Computed values

1. gas-phase reaction TaH4 → TaH3 + H: a collision-limit estimate on PBE0-D3(BJ) (remark: not checked against measurements; spin-orbit coupling is treated only roughly) upper limit of log10 k∞ (k∞ in s⁻¹) at 200 °C -15.7, upper limit of log10 k∞ (k∞ in s⁻¹) at 300 °C -10.1, upper limit of log10 k∞ (k∞ in s⁻¹) at 400 °C -6.1
2. gaseous SnCl4(PH3), name: tetrachloro(phosphine)tin: ωB97M-V without VV10//ωB97X-D3(BJ) (remark: not checked against measurements) mean static electronic polarizability ⟨α⟩ 18.4 Å3